At the TASK level, TlTeH [P-1] shows a calculated minimum direct band gap of 0.648 eV.